Computed values

cubic KO3Ta (Pm-3m); derived from G0W0 with the Bethe-Salpeter equation (from r²SCAN); calculated mismatch between the optical gap and 5.2 eV: 1.56 eV
rhombohedral BrOY (R-3m); derived from G0W0 with the Bethe-Salpeter equation (from r²SCAN); calculated mismatch between the optical gap and 5.2 eV: 0.28 eV
KMgBr3 (Pm); derived from G0W0 with the Bethe-Salpeter equation (from r²SCAN); calculated mismatch between the optical gap and 5.2 eV: 0.86 eV
MgAl2H8 (C2/m); derived from G0W0 with the Bethe-Salpeter equation (from r²SCAN); calculated mismatch between the optical gap and 5.2 eV: 0.18 eV
monoclinic HNaS (P21/m); derived from G0W0 with the Bethe-Salpeter equation (from r²SCAN); calculated mismatch between the optical gap and 5.2 eV: 0.10 eV